[rev-vdW-DF2] AgNb2Br2F12 (P-1): exfoliation energy = 10.0 meV/Å², isolated-layer electron affinity = 8.39 eV
[r2SCAN+rVV10] Sb2 Se2 Te1 (R3m): exfoliation energy = 20.9 meV/Å², depth of the highest occupied state below the vacuum level in an isolated layer = 5.37 eV, 2D magnetization M_2D of a freestanding layer = 0 μB per nm², theoretical monolayer E_g,dir − E_g = 0.16 eV, theoretical E_g(monolayer) − E_g(bulk) = 0.38 eV
[rev-vdW-DF2] CsRb2I2 (P-3m1): exfoliation energy = 17.9 meV/Å², depth of the highest occupied state below the vacuum level in an isolated layer = 2.59 eV, 2D magnetization M_2D of a freestanding layer = 0 μB per nm², theoretical E_g(monolayer) − E_g(bulk) = 0.00 eV, vacuum level offset ΔE_vac between the two sides of an isolated layer = 0.00 eV
[r2SCAN+rVV10] Br1 Ho1 O1 (R-3m) (remark: 4f levels left out): exfoliation energy = 14.5 meV/Å², depth of the highest occupied state below the vacuum level in an isolated layer = 7.60 eV, theoretical monolayer E_g,dir − E_g = 0.53 eV, theoretical E_g(monolayer) − E_g(bulk) = 0.04 eV, vacuum level offset ΔE_vac between the two sides of an isolated layer = 0.00 eV